First-principles data

ordered Na0.5Cs0.5LaTe2 (No. 10), with the lattice vectors of NaLa2TlTe4 by MACE-MPA-0 (machine-learned potential) (remark: without LO-TO splitting) → highest phonon wavenumber at q = 0 (without LO–TO splitting) 147 cm^-1